Formula; Symmetry; System; Method; Remark; Result; measured
Mg2Zn4S3Te3; P3m1; Cl substituting for S (site 2 of 3), 1 in 9; DFT (PBEsol); -; "lattice constant a 4.156 Å; lattice constant c 20.21 Å; mean distance from the doped site to its 4 nearest neighbours 2.663 Å; change in volume per atom 1.869 %"; -
InCl (indium monochloride); Cmcm, orthorhombic; (1 0 0) slab, thickness t = 8.6 Å; DFT-LDA; doubtful: it includes the strain energy of another functional's geometry; surface energy 0.2 J/m²; -
potassium sodium chloride K3Na2Cl5; Immm, orthorhombic; -; DFT (PBEsol); -; "hole mass (harmonic mean over directions) 1.820 m_e; shear modulus (Hill average) 11.21 GPa; Young's modulus (Hill average) 28.56 GPa"; -
BN (boron nitride); Fmm2, orthorhombic; two-dimensional (2D) nanosheet, 1L; HSE06 hybrid DFT; -; calculated band gap 5.6 eV; BN (hexagonal, P63/mmc): band gap 5.9 eV (monolayer, 298 K, approximate value)
tantalum tungsten sulfide TaWS4; P-6m2, hexagonal; Al_W, 1 of 4 replaced; rev-vdW-DF2; -; substitution energy 2.6 eV; -
W-Mo-Ir-Cu compound WMoIrCu5; Amm2, orthorhombic; -; PET-OMat-S (machine-learned potential); -; energy of formation 0.2 eV per atom; -
Ge4Si3C; R3m; (11-20) surface, 5.6 Å film; r2SCAN meta-GGA; -; surface energy 0.8 J/m²; -
A15 SbTa3; -; neutral O_i, cell size N_atoms = 32; DFT (PBE); -; largest shift of a host atom 0.211 Å; -
W-Mo compound W3Mo2; -; (100)-oriented slab, ~13 Å slab cut parallel to {211} of the cubic parent structure, with Ta occupying the outermost W sites; DFT (PBE); -; calculated band gap 0.0 eV; -
MoSeTe; R3m, rhombohedral; two-dimensional (2D) nanosheet, 1L; r2SCAN meta-GGA; doubtful; ionization potential 4.9 eV; -
cubic BAs; F-43m; -; r2SCAN meta-GGA; -; hole mass (harmonic mean over directions) 0.217 m_e; -
wurtzite silver monobromide (11-20) surface; P6_3mc, hexagonal; thickness t = 13.1 Å; PBE0+D3(BJ); -; ionization potential 7.4 eV; AgBr (Fm-3m): ionisation energy 6 eV (p-type)